| formula | system | theory | remark | result |
|---|---|---|---|---|
| free-standing (011)-oriented film of polar orthorhombic HfO$_2$ (Pmn21, 5 cation layers thick) | indexed on a 3.4 × 5.1 × 3.8 Å cell, with 4 H2O taken up on each face per 43 Å² cell, faces named by its polarization as cut | r²SCAN+rVV10 | not checked against measurements; the film left that phase as it relaxed, and what it became depends on the search; some molecules are loosely bound and turn easily; sensitive to the arrangement of H; the k-mesh can miss a band edge | ionization energy I at the face with positive polarization charge 6.30 eV; IP (P⁻ surface) 5.39 eV; EA of the positively polarized surface 1.56 eV; E$_{ea}$ (negatively polarised face) 0.65 eV; calculated bandgap (counting any surface states) 4.74 eV |
| free-standing (101) slab of tetragonal (P42/nmc) ZrO$_2$ with 3 cation layers | Miller indices refer to a 3.6 × 3.6 × 5.2 Å cell, 4 O per 45 Å² cell on each surface replaced by 2 F each | HSE06 on r²SCAN+rVV10 geometries | not checked against measurements; it may have no barrier to the lower form; only metastable; the k-mesh can miss a band edge | IP (average of both sides) 11.21 eV; E$_{vac}$ − E$_{CBM}$ averaged over both faces 5.17 eV; calculated bandgap (counting any surface states) 6.04 eV |
| freestanding Hf$_{0.5}$Zr$_{0.5}$O$_2$ membrane with (101) faces and 8 cation layers, derived from the polar oIII polymorph (Pca2_1) | polar axis c, Hf and Zr in alternate planes, at -3% biaxial strain, bare, faces named by its polarization as cut | HSE06 on r²SCAN+rVV10 geometries | not checked against measurements; the film left that phase as it relaxed, and what it became depends on the search; the k-mesh can miss a band edge | ionization energy I at the face with positive polarization charge 6.83 eV; IP (P⁻ surface) 7.04 eV; EA of the positively polarized surface 2.26 eV; E$_{ea}$ (negatively polarised face) 2.46 eV; calculated bandgap (counting any surface states) 4.58 eV |